First-principles data

* copper indium diselenide (space group P3m1): mBJ calculated Eg 0.00 eV [lab value: CuInSe2 (chalcopyrite, I-42d): band gap 1.04 eV (300 K)]
* gamma-molybdenum monocarbide, +1% biaxial strain in the (0001) plane: r2SCAN meta-GGA calculated Eg 0.00 eV [lab value: unstrained MoC (NaCl type, Fm-3m): band gap 0 eV (a metal, no gap)]
* Y2Zn6Sn (space group P-3m1): BLYP calculated Eg 0.00 eV
* Mg2HgZn2Te5 (space group R3m), at 0.5 GPa: HSE06 hybrid DFT calculated Eg 1.47 eV
* RbKNaAs (space group P63mc): HSE06 hybrid DFT calculated Eg 0.65 eV
* IrAg7 (space group Fm-3m), +3% biaxial strain in the (001) plane: r2SCAN+SOC calculated Eg 0.00 eV
* Ag2PbTiS2Se2 (space group C2): HSE06 hybrid DFT (remark: doubtful: it relaxed to a cell whose proportions differ from the given one's by over 8%) calculated Eg 1.91 eV
* calcium iodide (space group P-62m): HSE06 hybrid DFT calculated Eg 3.85 eV [lab value: CaI2 (P-3m1): band gap 6.0 eV]
* Sr2CaRuO6 (space group I4/m): DFT-LDA calculated Eg 0.00 eV
* Ti2Zn (space group P-62m), on the lattice of Ti2Al: DFT (PBEsol) calculated Eg 0.00 eV
* Pb5SnS5Te (space group P3m1): HSE06 hybrid DFT (remark: doubtful) calculated Eg 0.62 eV
* La2Ru4ZnSn3 (space group P-4m2), on the lattice of La2Ru4ZnGe3: HSE12s+SOC calculated Eg 0.00 eV
* PtAgCuAl (space group P42/mmc): r2SCAN meta-GGA calculated Eg 0.00 eV
* TiZn2Ge (space group C2/m): BEEF-vdW calculated Eg 0.00 eV
* KGaSSe (space group R3m): HSE06+D3(BJ) calculated Eg 1.95 eV
* Sr2Cr3As2O2 (space group I-4m2), at 12 GPa: LDA+U calculated Eg 0.00 eV
* KInCl3 (space group R3), -1% biaxial strain in the (0001) plane: evGW0@r2SCAN calculated Eg 4.51 eV
* ordered WSe1.5Te0.5 (space group P3m1), +3% biaxial strain in the (0001) plane, other dimensions held: HSE06 hybrid DFT calculated Eg 0.80 eV
* B-tantalum pentoxide (space group C2/c): DFT (PBEsol) calculated Eg 3.16 eV [lab value: Ta2O5 (phase not stated): band gap 4.0 eV (approximate)]
* Cu2InAlSe4 (space group I-4), +1.5% biaxial strain in the (001) plane: DD-PBE0 calculated Eg 1.12 eV
* Ba2CrNbO6 (space group Fm-3m): DFT-LDA (remark: not the ground state) calculated Eg 0.49 eV
* Mg2GaPN4 (space group Pmn21), +1.6% biaxial strain in the (001) plane: PBEsol+D3(BJ) calculated Eg 2.39 eV
* ordered W0.25Mo0.75Se2 (space group P-6m2), +0.75% uniaxial strain along [11-20]: HSE06+D3(BJ) calculated Eg 1.11 eV
* SrCa5P3At3 (space group Cm), at 6 GPa: DFT (PBEsol) calculated Eg 1.17 eV